Calculated properties

With r2SCAN meta-GGA, we obtain for TiTaInC [P6̄m2] (same cell size and shape as TiVInC) an electrical resistivity at 300 K of 23.3 μΩ cm. Calculations on BaSr3SbBr5 [Imm2] (-1.6% biaxial strain in the (010) plane) with r²SCAN+D4 yield a calculated smallest valence-to-conduction band gap at the same k-point of 1.630 eV. Calculations on Sr₂ScNbO₆ [R3̄] (same cell size and shape as Sr₂ScBiO₆) with r2SCAN meta-GGA yield an average nearest-neighbour interatomic distance of 2.146 Å and a mean bond length between the Nb site and its 6 nearest neighbours of 2.012 Å. Calculations on Ni4BP [P4/mmm] with SevenNet-l3i5 (machine-learned potential) (remark: without LO-TO splitting) yield a maximum zone-center phonon frequency (no LO-TO splitting) of 476 cm^-1. With PET-OMAD-S (machine-learned potential), we obtain for CuCd₂GaSe₄ [I4̄2m] an average κ_L at 300 K of 4.339 W/m-K, a lattice thermal conductivity κ_⊥ (normal to c) at 300 K of 4.444 W/m-K, a lattice thermal conductivity κ_L along c at 300 K of 4.129 W/m-K and an average κ_L at 300 K (isotopically pure) of 4.385 W/m-K. With r²SCAN+D3(BJ), we obtain for ScBiSbInO₆ [R3] (pressurized to 2 GPa) (remark: without LO-TO splitting) a maximum zone-center phonon frequency (no LO-TO splitting) of 692 cm^-1. With DFT (PBEsol), we obtain for Lu₃BiO₃ [C2/m] an atomic volume of 17.3 Å^3/atom. Calculations on AgCuHgSnS₄ [I4̄] (+1.5% equibiaxial strain in (100), other strain components zero) with DFT (PBEsol) yield a lowest Γ-point phonon frequency excluding acoustic modes (imaginary reported as negative) of 37.35 cm^-1. Experimentally, unstrained Ga2O3 (C2/m) has an electronic permittivity of 3.7 (square of refractive index). Experimentally, unstrained Ga2O3 (β, C2/m) has a refractive index of 1.95 (at 800 nm, approximate, anisotropy very small). With r2SCAN meta-GGA, we obtain for Ga₂O₃ [Pbcn] ((100) in-plane biaxial strain of +2%) a lowest Γ-point phonon frequency excluding acoustic modes (imaginary reported as negative) of 129.6 cm^-1, a mean high-frequency relative permittivity of 4.275 and a mean long-wavelength refractive index of 2.067. Calculations on Ba₃InO [Pm3̄m] with r2SCAN meta-GGA yield a DOS within ~0.2 eV of E_F of 0.955 states/eV per atom, a direction-averaged Drude plasma frequency of 3.193 eV and a product of resistivity and electron mean free path, averaged over directions of 16.61 10⁻¹⁶ Ω m². Calculations on Hf₃TiSe₅Te₃ [P3m1] (pressurized to 2 GPa) with rVV10 yield an atomic volume of 25.6 Å^3/atom. Calculations on Cs2PdH4 [P42/mnm] (+3.6% uniaxial strain along [001]) with optPBE-vdW yield a calculated smallest valence-to-conduction band gap at the same k-point of 2.760 eV. Calculations on Ag₃AuC₄N₄S₄ [Pm] with HSE06 hybrid DFT (remark: doubtful: the cell and its end members may not have kept one structure) yield an energy relative to the composition-weighted average of AgCNS and AuCNS in their Pnnm forms of 3.953 meV per atom. With DFT (PBEsol), we obtain for Pb₃CdTe₄ [Pmmm] a Debye temperature Θ_D from the average sound velocity of 177.5 K. Calculations on Rh₂Sn₃Pb [Fmm2] (pressurized to 3 GPa) with r2SCAN meta-GGA yield a DOS within ~0.2 eV of E_F of 0.378 states/eV per atom. With r²SCAN+SOC, we obtain for CaMgAu₂ [P4/mmm] an atomic volume of 20.3 Å^3/atom. Calculations on TaNb₃V₂C₃ [P3m1] with r²SCAN+rVV10+SOC yield an atomic volume of 12.9 Å^3/atom. Calculations on InAlP2 [Pmn21] with PET-OMAD-S (machine-learned potential) yield an average κ_L at 300 K of 24.96 W/m-K and an average κ_L at 300 K (isotopically pure) of 25.03 W/m-K. With MACE-MPA-0 (machine-learned potential), we obtain for AgYAl [P6₃/mmc] an incompressibility of 61 GPa. With DFT-LDA, we obtain for KGeH₃ [R3m] an atomic volume of 14.5 Å^3/atom. With rev-vdW-DF2, we obtain for Ti₂RuMoN₄ [P6̄m2] a DOS within ~0.2 eV of E_F of 0.555 states/eV per atom. With HSE06 hybrid DFT, we obtain for HfNb₂C₃ [P3̄m1] an E_f of -0.61 eV/atom. Calculations on MgCdHgZnO₄ [Cm] with r2SCAN meta-GGA (remark: doubtful: the gap is so narrow that the bands may be inverted) yield an orientationally averaged effective hole mass (harmonic average) of 0.244 m_0. Calculations on Zn₅S₂SeTe₂ [C2/m] with PET-OMat-S (machine-learned potential) yield an atomic volume of 21.0 Å^3/atom. Calculations on NbTiMn4 [F-43m] with DFT (PBEsol) yield a lowest Γ-point phonon frequency excluding acoustic modes (imaginary reported as negative) of 158.2 cm^-1. With DFT-LDA, we obtain for Ti₂NAs [P6₃/mmc] an E_f of -1.59 eV/atom. Calculations on Na₂CdCl₄ [Cmmm] (same cell size and shape as Na₂CdBr₄) with PBEsol+D3(BJ) (remark: without LO-TO splitting) yield a maximum zone-center phonon frequency (no LO-TO splitting) of 209 cm^-1. Calculations on WMo2S5Te [P3m1] (+0.5% biaxial strain in the (0001) plane) with rVV10 (remark: without LO-TO splitting) yield a maximum zone-center phonon frequency (no LO-TO splitting) of 430 cm^-1. With PET-OMAD-S (machine-learned potential), we obtain for BaGe₂Te₃ [P3̄m1] an atomic volume of 30.9 Å^3/atom. With SevenNet-l3i5 (machine-learned potential), we obtain for V₂SiSb₃ [P4̄m2] an atomic volume of 18.7 Å^3/atom. With r2SCAN meta-GGA, we obtain for SnGe3Te4 [Pm-3m] an atomic volume of 28.1 Å^3/atom. With HISS, we obtain for W [Cccm] a DOS within ~0.2 eV of E_F of 0.681 states/eV per atom.